Simulation summary

bare Co(0001), reaction [C5H7O2]* + Ru(tmm)(CO)3 → [C5H7O2]Ru(tmm)(CO)2* + CO (Ru(tmm)(CO)3 = tricarbonyl(trimethylenemethane)ruthenium) at a full inhibitor layer of acetylacetone (enol) (bound by Hacac → C5H7O2* + ½ H2; 2.7 per nm²), less one molecule per cell,, 1.47 nm² cell, gas at 10 Pa by transition-state theory on r2SCAN+rVV10 (remark: not checked against measurements; other bonds change too; with estimated vibrations) → log10 of the net rate per site in s⁻¹, ignoring competing reactions (150 °C) -8.1, log10 of the net rate per site in s⁻¹, ignoring competing reactions (250 °C) -3.8, log10 of the net rate per site in s⁻¹, ignoring competing reactions (350 °C) -0.8
amorphous Al2O3 surface with an OH density of 7.2 nm⁻², reaction O-H* + MoCl5 → O-MoCl4* + HCl at a full inhibitor layer of acetylacetone (enol) (bound by Hacac + OH* → C5H7O2* + H2O; 3.6 per nm²), 1.11 nm² cell, gas at 10 Pa by transition-state theory on optB88-vdW//r2SCAN+rVV10 (remark: not checked against measurements; a surface atom is drawn up, over an unknown barrier; an unconfirmed saddle; one patch of a glass that a learned potential made; the adsorbed precursor is ionized, so this holds only at about one per cell; the slab has a lower form; with estimated vibrations) → log10 of the net rate per site in s⁻¹, ignoring competing reactions (250 °C) -11.1, log10 of the net rate per site in s⁻¹, ignoring competing reactions (400 °C) -9.1, log10 of the net rate per site in s⁻¹, ignoring competing reactions (550 °C) -7.9
hydroxylated m-ZrO2(-111) with 4.5 × 10¹⁴ bridging OH/cm², reaction OH* + BuSH → SBu* + H2O (BuSH = butanethiol), 1.33 nm² cell, gas at 10 Pa by transition-state theory on HSE06-D3(BJ)//r2SCAN+rVV10 (remark: r2SCAN+rVV10 missed its lab check on sticking probabilities; includes a rearrangement of the surface; no saddle was found) → log10 of the net rate per site in s⁻¹, ignoring competing reactions (150 °C) 4.4, log10 of the net rate per site in s⁻¹, ignoring competing reactions (250 °C) 4.4, log10 of the net rate per site in s⁻¹, ignoring competing reactions (350 °C) 4.3, log10 of the net rate per site in s⁻¹, ignoring competing reactions (450 °C) 4.3
amorphous HfO2 surface with an OH density of 6.7 nm⁻², reaction O-H* + HfCl4 → O-HfCl3* + HCl at a full inhibitor layer of butanethiol (bound by BuSH + OH* → C4H9S* + H2O; 3.3 per nm²), 1.19 nm² cell, gas at 10 Pa by transition-state theory on rev-vdW-DF2//r2SCAN+rVV10 (remark: not checked against measurements; from a constrained structure, not a true saddle; one patch of a glass that a learned potential made; with estimated vibrations) → log10 of the net rate per site in s⁻¹, ignoring competing reactions (150 °C) 4.1, log10 of the net rate per site in s⁻¹, ignoring competing reactions (250 °C) 3.8, log10 of the net rate per site in s⁻¹, ignoring competing reactions (350 °C) 3.2
bare Cu(111), reaction HfCp(NMe2)3 → C11H22HfN3* + H* (by C-H scission; HfCp(NMe2)3 = (cyclopentadienyl)tris(dimethylamido)hafnium) at a full inhibitor layer of butanethiol (bound by BuSH → C4H9S* + ½ H2; 6.1 per nm²), less one molecule per cell,, 1.48 nm² cell, gas at 10 Pa by transition-state theory on r2SCAN+rVV10 (remark: not checked against measurements; a product has no bond to the surface, and might desorb; a surface atom is drawn up, over an unknown barrier; an unconfirmed saddle; assumes that the H is carried off; with estimated vibrations) → log10 of the net rate per site in s⁻¹, ignoring competing reactions (150 °C) -26.7, log10 of the net rate per site in s⁻¹, ignoring competing reactions (250 °C) -22.1, log10 of the net rate per site in s⁻¹, ignoring competing reactions (350 °C) -19.0
amorphous SiO2 surface with an OH density of 4.1 nm⁻², reaction [C4H12NSi]* + Mo(CO)6 → [C4H12NSi]Mo(CO)5* + CO at a full inhibitor layer of bis(dimethylamino)dimethylsilane (bound by SiMe2(NMe2)2 + H* → SiC4H12N* + C2H7N; 2.1 per nm²), 1.45 nm² cell, gas at 10 Pa by transition-state theory on HSE06-D3(BJ)//r2SCAN+rVV10 (remark: not checked against measurements; one patch of a glass that a learned potential made; the slab has a lower form; with estimated vibrations) → log10 of the net rate per site in s⁻¹, ignoring competing reactions (150 °C) -14.3, log10 of the net rate per site in s⁻¹, ignoring competing reactions (250 °C) -11.6, log10 of the net rate per site in s⁻¹, ignoring competing reactions (350 °C) -9.7
amorphous Ta2O5 with 4.7 OH per nm², reaction MoCl5 → MoCl4* + Cl* at a full inhibitor layer of butanethiol (bound by BuSH + OH* → C4H9S* + H2O; 3.1 per nm²), 1.27 nm² cell, gas at 10 Pa by transition-state theory on HSE06-D3(BJ)//r2SCAN+rVV10 (remark: not checked against measurements; an unconfirmed saddle; one patch of a glass that a learned potential made; other bonds change too; the product can fall back, so it assumes a further step that takes 1 s; the slab has a lower form; with estimated vibrations) → log10 of the net rate per site in s⁻¹, ignoring competing reactions (250 °C) -0.2, log10 of the net rate per site in s⁻¹, ignoring competing reactions (400 °C) -2.7, log10 of the net rate per site in s⁻¹, ignoring competing reactions (550 °C) -4.6
amorphous Si3N4 with 4.3 NH2 and 4.3 NH per nm², reaction [C5H7O2]* + MoO2Br2 → Br* + [C5H7O2]MoO2Br at a full inhibitor layer of acetylacetone (enol) (bound by Hacac + NH2* → C5H7O2* + NH3; 3.4 per nm²), less one molecule per cell,, 1.16 nm² cell, gas at 10 Pa by transition-state theory on rev-vdW-DF2//r2SCAN+rVV10 (remark: not checked against measurements; its edge-sharing tetrahedra may be unusually reactive; one patch of a glass that a learned potential made; the slab has a lower form; with estimated vibrations) → log10 of the net rate per site in s⁻¹, ignoring competing reactions (250 °C) -18.4, log10 of the net rate per site in s⁻¹, ignoring competing reactions (400 °C) -14.4, log10 of the net rate per site in s⁻¹, ignoring competing reactions (550 °C) -11.7